First-principles data

DFT (r2SCAN) gives decohesion at a (111) layer of lithium atoms substituting for copper in Cu (copper) (Fm-3m, No. 225) (Li coverage 4.52 atoms nm⁻² or 1 per 4 primitive 1×1 cells, no net cell charge, cleavage through a 2.06 Å interlayer gap) (remark: not checked against measurements) a relaxed work of separation W_sep (both surfaces combined) of 2.85 J m-2. PBEsol on rescaled r2SCAN geometries gives decohesion at a (111) layer of copper atoms substituting for aluminum in Al (aluminium) (Fm-3m, No. 225) (Cu coverage 3.63 atoms nm⁻² or 1 per 4 primitive 1×1 cells, no net cell charge, cleavage through a 2.30 Å interlayer gap) (remark: not checked against measurements) a relaxed work of separation W_sep (both surfaces combined) of 2.00 J m-2. DFT-PBEsol predicts that cleavage through a sheet of Li on Co sites in the (0001) plane of Co (P63/mmc) (4.78 Li per nm² or 1 per 4 primitive cells of the plane, neutral cell, cut between atomic planes 1.98 Å apart) (remark: not checked against measurements) has a relaxed work of separation W_sep (both surfaces combined) of 4.37 J m-2.